First-principles data

| Compound | Space group | Case | Functional | Remark | Result |
|---|---|---|---|---|---|
| Zr4CoAg | P4/mmm | (110)-oriented surface, 6.8 Å thick | PBEsol | - | total magnetic moment per atom 0.08 μB/atom |
| Ti4HfGe3 | I4/mcm | - | PET-OMat-S (machine-learned potential) | - | G_Hill 58.45 GPa; E_Hill 152.1 GPa; elastic stiffness constant C11 267.1 GPa; elastic stiffness constant C12 80.58 GPa; elastic stiffness constant C13 61.62 GPa; elastic stiffness constant C33 212.6 GPa |
| SrLa5In6 | Immm | (001)-oriented surface, 8.3 Å thick | N12 | - | average DOS within approximately ±0.2 eV of the Fermi level 1.450 states/eV per atom |
| ordered Ta5Ge2.5Si0.5 | F222 | neutral tantalum vacancy defect (VTa) (11-fold site), 32-atom cell, chemical potentials of the pure elements | r²SCAN+SOC | doubtful: it includes the strain energy of another functional's geometry | ΔE_f 2.42 eV |
| CoNiCu | P4mm | (110)-oriented surface, 3.5 Å thick | PBEsol | - | mean nearest-neighbour distance 2.348 Å; vertical distance between the film's topmost and bottommost nuclei 1.776 Å; smallest interatomic separation 2.233 Å |
| ScCoRhSn | Pmmm | - | WC | doubtful: it includes the strain energy of another functional's geometry | ΔH_mix relative to ScCo2Sn (P4/mmm) and ScRh2Sn (P4/mmm) 21.26 meV atom⁻¹ |
| Pt5Cu4 | I4/mmm | (100)-oriented surface, 12.1 Å thick | PBEsol | - | average DOS within approximately ±0.2 eV of the Fermi level 0.998 states/eV per atom |
| Hf5S5Se3Te2 | Cm | - | r²SCAN+D3(BJ) | - | a-axis lattice constant 23.00 Å; lattice parameter b 3.733 Å; c 8.983 Å |